Crystal  Space group  System  measured  Theory  Remark  Result
Cu2AlSe3  Imm2  -  -  r2SCAN+rVV10  -  net magnetic moment μ 0.00 μ_B/atom
tetragonal double perovskite Sr2GaSbO6  -  (001)-oriented surface  -  band alignment in G0W0 (on r2SCAN's bands)  from the mean of two faces 2.2 eV apart; about 2.0 eV more on a face of like energy  E_vac − E_VBM (G0W0, lowest-energy surface) 6.66 eV; G0W0 electron affinity of the most stable surface 2.69 eV
Cd2ZnTe3 (cadmium zinc telluride)  Cc  (010)-oriented surface  -  band alignment in G0W0 (on r2SCAN's bands)  -  G₀W₀ ionisation potential (IP) 6.32 eV; G0W0 electron affinity 4.41 eV; conduction-band margin for H₂ generation at pH 7 from one-shot GW -0.39 eV; G0W0 driving force for oxygen evolution at pH 7 1.06 eV; min(HER margin, OER margin) at pH = 7 (G0W0, lowest-energy facet) -0.39 eV
Cd2TeSe  I-42d  -  -  an optimally tuned hybrid (PBE-based)  -  tuned short-range exact-exchange admixture 35.1 %; spread of the Wannier function used for tuning 3.65 Å²
Y2Si (yttrium silicide)  Pnma  -  -  DFT (r2SCAN)  -  mean atomic volume 25.6 Å3/atom
Mo2O3 (molybdenum oxide)  R-3c  -  -  DFT (r2SCAN)  -  net magnetic moment μ 0.00 μ_B/atom
Nb-Mo compound Nb3Mo  P4/mmm  -  -  DFT (r2SCAN)  -  ρ_calc 8.98 g/cc; energy above the convex hull of competing phases 10 meV/atom; E_coh per atom 6.30 eV atom⁻¹; DOS at the Fermi level 1.01 per eV per atom
Ca26CdO27  Fm-3m  -  -  r2SCAN0  -  ρ_calc 3.59 g/cc; energy above the convex hull of competing phases 0 meV/atom
In2Te2Se  Cc  -  -  r2SCAN+rVV10  -  ρ_calc 5.52 g/cc; energy above the convex hull of competing phases 11 meV/atom; E_coh per atom 3.09 eV atom⁻¹
rock-salt NaBr  -  -  formation enthalpy = -361 kJ/mol (cubic, 298 K)  r2SCAN+rVV10  -  formation enthalpy -1.80 eV atom⁻¹
Mg2InTaO6 (magnesium indium tantalum oxide)  R3  -  -  hybrid DFT (HSE06)  -  computed smallest valence-to-conduction band separation at the same k-point 5.64 eV; computed band gap with SOC 5.49 eV
Pd4Sb3Te5  R3  (10-11)-oriented surface  -  DFT (r2SCAN)  on the Te side of (10−11), next to Pd  r2SCAN H2(g) dissociative chemisorption barrier 0.934 eV; transition-state energy ETS for dissociative adsorption of H2 (r²SCAN) 0.93 eV
LiWO2(AsO4)  Pna21  -  -  DD-r2SCANH with spin-orbit coupling  -  computed energy gap 5.94 eV
benitoite-type BaSi4O9  -  gap: G0W0, wavelength: 193, thickness: 500  -  r2SCAN with independent particles and G0W0's gap, at 193 nm  -  sub-direct-gap refractive index n(193 nm) 1.69; birefringence at 193 nm (if below the direct band gap) 0.016
BaIrSi (barium iridium silicide)  P213  (110)-oriented surface  -  DFT (r2SCAN)  -  molecular N2 adsorption energy (DFT, r2SCAN) -0.50 eV
MgGa8V7O24 (magnesium gallium vanadium oxide)  P-3m1  -  -  r2SCAN+U  -  mean atomic volume 10.3 Å3/atom